Calculated properties

1. magnesium silicon nitride in P3m1, no. 156: PBE ρ 3.009 g/cm^3, avg. NN distance r_NN 1.793 Å, unit-cell edge length a 3.108 Å, unit-cell parameter c 5.303 Å, d_avg (Si site to first-shell neighbours) 1.645 Å; vs measured: MgSiN2 (Pna21): density = 3.12 g/cm³ (X-ray density, X-ray powder diffraction)
2. NbMo2Si6 in C222, no. 21: PBE ρ 5.998 g/cm^3, avg. NN distance r_NN 2.559 Å, unit-cell edge length a 4.712 Å, b-axis length 8.105 Å, unit-cell parameter c 6.572 Å, mean Mo-site bond distance (CN = 10) 2.659 Å
3. Lu2GaAlO6 in C2/m, no. 12: PBEsol ρ 8.347 g/cm^3, avg. NN distance r_NN 1.970 Å, unit-cell edge length a 11.36 Å, b-axis length 3.155 Å, unit-cell parameter c 6.032 Å, β angle of the conventional unit cell 93.03 degrees
4. SnPbO2 in P4/nmm: rev-vdW-DF2 ρ 7.696 g/cm^3, avg. NN distance r_NN 2.279 Å, unit-cell edge length a 3.928 Å, unit-cell parameter c 10.01 Å, mean Pb-site bond distance (CN = 4) 2.321 Å
5. samarium(II) sulfide in Fm-3m, no. 225, -1% uniaxial strain along [110]: PBEsol ρ 6.615 g/cm^3, avg. NN distance r_NN 2.837 Å, shortest Sm–X distance (X in the first shell) 2.837 Å, d_max from Sm to its first coordination shell 2.845 Å, average strain perpendicular to the loading direction 0.265 %; vs measured: unstrained SmS (NaCl type, Fm-3m): density = 5.717 g/cm³ (powder, 301 K, X-ray diffraction)
6. ordered PbSe0.5Te0.5 in R-3m, no. 166: PBEsol ρ 8.414 g/cm^3, avg. NN distance r_NN 3.096 Å, unit-cell edge length a 4.427 Å, unit-cell parameter c 21.66 Å, mean Pb-site bond distance (CN = 6) 3.131 Å
7. TaCoGe2Si2 in R3m, no. 160: PBE ρ 7.739 g/cm^3, avg. NN distance r_NN 2.390 Å, unit-cell edge length a 3.722 Å, unit-cell parameter c 23.68 Å, mean Ta-site bond distance (CN = 8) 2.740 Å
8. MoCr2Sn6 in C222: PBE ρ 8.147 g/cm^3, avg. NN distance r_NN 2.917 Å, unit-cell edge length a 5.352 Å, b-axis length 9.193 Å, unit-cell parameter c 7.558 Å, mean Sn-site bond distance (CN = 10) 3.029 Å
9. Mn2ZrTiO6 in R3, no. 146: PBE ρ 4.900 g/cm^3, avg. NN distance r_NN 2.000 Å, unit-cell edge length a 5.299 Å, unit-cell parameter c 14.42 Å, mean Zr-site bond distance (CN = 6) 2.116 Å
10. CdMgAuSn in F-43m: PBEsol ρ 9.122 g/cm^3, avg. NN distance r_NN 2.990 Å, unit-cell edge length a 6.906 Å, mean Cd-site bond distance (CN = 8) 2.990 Å
11. ordered Hg0.2Mg0.8Te in I-4, no. 82: r2SCAN ρ 4.563 g/cm^3, avg. NN distance r_NN 2.799 Å, unit-cell edge length a 10.25 Å, unit-cell parameter c 6.484 Å, mean Mg-site bond distance (CN = 4) 2.795 Å
12. La2RuCuSb4 in P-4m2, no. 115: PBE ρ 7.569 g/cm^3, avg. NN distance r_NN 2.952 Å, unit-cell edge length a 4.463 Å, unit-cell parameter c 10.24 Å, mean Ru-site bond distance (CN = 4) 2.656 Å